First-principles data

GGA-PBEsol run on AsNiS3, freestanding sheet, at the lattice parameters of NiPS3 finished: near-Fermi-level density of states (DOS, window half-width ≈ 0.2 eV) = 0.708 states/eV per atom, spin polarization ratio near the Fermi energy = 25.80 %, max. atomic spin moment m_s = 0.414 Bohr magnetons
GGA-PBEsol run on AuSn2 (Fm-3m), on the lattice of AuGa2 finished: near-Fermi-level density of states (DOS, window half-width ≈ 0.2 eV) = 0.405 states/eV per atom
LDA run on Ag-Au-In compound Ag5AuIn2 (C222) (remark: doubtful: the k-mesh, or the interpolation on it, may be too coarse) finished: near-Fermi-level density of states (DOS, window half-width ≈ 0.2 eV) = 0.293 states/eV per atom
GGA-PBEsol run on HfTa2CN2 (P3m1) finished: near-Fermi-level density of states (DOS, window half-width ≈ 0.2 eV) = 0.364 states/eV per atom
AM05 run on CuSe (cupric selenide) (F-43m) finished: near-Fermi-level density of states (DOS, window half-width ≈ 0.2 eV) = 0.786 states/eV per atom, Fermi velocity averaged over the Fermi surface = 5.405 10⁵ m/s, G_Hill = 10.69 GPa, E_Hill = 30.65 GPa, stiffness matrix element C11 = 84.54 GPa, stiffness matrix element C12 = 73.87 GPa
LDA run on WZrSe4 (tungsten zirconium selenide) (P-6m2), at the lattice parameters of WMoSe4 finished: near-Fermi-level density of states (DOS, window half-width ≈ 0.2 eV) = 0.373 states/eV per atom
r²SCAN+rVV10 run on TlInSe3 (thallium indium selenide) (R3m) (remark: doubtful) finished: near-Fermi-level density of states (DOS, window half-width ≈ 0.2 eV) = 0.162 states/eV per atom
RPBE run on Au-Cd compound Au4Cd (R-3m) finished: near-Fermi-level density of states (DOS, window half-width ≈ 0.2 eV) = 0.296 states/eV per atom
MS2 run on Ni-In compound Ni2In3 (P-3m1) finished: near-Fermi-level density of states (DOS, window half-width ≈ 0.2 eV) = 0.331 states/eV per atom
r²SCAN run on rock salt zirconium(III) nitride, -1% biaxial strain parallel to (001) finished: near-Fermi-level density of states (DOS, window half-width ≈ 0.2 eV) = 0.322 states/eV per atom, Fermi velocity averaged over the Fermi surface = 10.45 10⁵ m/s, strain energy per atom = 5.011 meV atom⁻¹, half-trace of the in-plane stress tensor (compression negative) = -6.568 GPa
WC run on cubic AgO3Ta finished: near-Fermi-level density of states (DOS, window half-width ≈ 0.2 eV) = 1.321 states/eV per atom
GGA-PBE run on AlMoN2 (aluminum molybdenum nitride) (P6_3/mmc) finished: near-Fermi-level density of states (DOS, window half-width ≈ 0.2 eV) = 0.308 states/eV per atom
GFN1-xTB (tight binding) run on 1T-titanium(IV) selenide (P-3m1), pressure: 6 GPa (remark: doubtful: it relaxed to a cell whose proportions differ from the given one's by over 8%) finished: near-Fermi-level density of states (DOS, window half-width ≈ 0.2 eV) = 2.002 states/eV per atom, Fermi velocity averaged over the Fermi surface = 0.586 10⁵ m/s
LDA (VWN) run on Li-Mg-Pd-Cd compound LiMgPdCd (F-43m) finished: near-Fermi-level density of states (DOS, window half-width ≈ 0.2 eV) = 0.371 states/eV per atom, Fermi velocity averaged over the Fermi surface = 9.208 10⁵ m/s
r²SCAN run on Ta3WN4 (Imm2), +2% biaxial strain in the (010) plane, other dimensions held finished: near-Fermi-level density of states (DOS, window half-width ≈ 0.2 eV) = 0.275 states/eV per atom, strain energy per atom = 21.83 meV atom⁻¹, half-trace of the in-plane stress tensor (compression negative) = 15.87 GPa
GGA-PBEsol run on Co3Ge2SiTi3 (P-6), -2% biaxial strain parallel to (0001) finished: near-Fermi-level density of states (DOS, window half-width ≈ 0.2 eV) = 0.687 states/eV per atom, strain energy per atom = 9.519 meV atom⁻¹, half-trace of the in-plane stress tensor (compression negative) = -6.150 GPa
GGA-PBEsol run on TaNb2C3 (Immm) finished: near-Fermi-level density of states (DOS, window half-width ≈ 0.2 eV) = 0.329 states/eV per atom
GGA-PBE run on SnGe (tin germanide) (Imm2), +2% biaxial strain parallel to (010) (remark: doubtful) finished: near-Fermi-level density of states (DOS, window half-width ≈ 0.2 eV) = 0.149 states/eV per atom
GGA-PBEsol run on Ge2SiSn3 (P3m1) finished: near-Fermi-level density of states (DOS, window half-width ≈ 0.2 eV) = 0.152 states/eV per atom
GGA-PBEsol run on Ta-Nb-Co compound TaNbCo4 (F-43m), alternating spin-up and spin-down (001) planes finished: near-Fermi-level density of states (DOS, window half-width ≈ 0.2 eV) = 1.539 states/eV per atom, E − E(FM start) = 0.01 meV per Co atom
AM05 run on LaRhGe3 (lanthanum rhodium germanide) (I4mm), +2.4% biaxial strain parallel to (110) finished: near-Fermi-level density of states (DOS, window half-width ≈ 0.2 eV) = 0.322 states/eV per atom
r²SCAN run on Ti-Ni-Zn compound TiNi2Zn (Pmmm) finished: near-Fermi-level density of states (DOS, window half-width ≈ 0.2 eV) = 0.731 states/eV per atom, Fermi velocity averaged over the Fermi surface = 3.482 10⁵ m/s
GGA-PBEsol run on Ni-Ru-Co compound NiRu2Co (P-6m2), at the lattice parameters of MoRu2Co finished: near-Fermi-level density of states (DOS, window half-width ≈ 0.2 eV) = 1.202 states/eV per atom, Fermi velocity averaged over the Fermi surface = 3.113 10⁵ m/s, spin polarization ratio near the Fermi energy = 12.63 %, max. atomic spin moment m_s = 1.221 Bohr magnetons, isotropically averaged Drude plasma energy = 5.669 eV, basal-plane Drude plasma energy ħω_p = 6.375 eV
LDA run on Ca3Ge5Si (R3), -2.4% equibiaxial strain in (0001), other strain components zero finished: near-Fermi-level density of states (DOS, window half-width ≈ 0.2 eV) = 0.109 states/eV per atom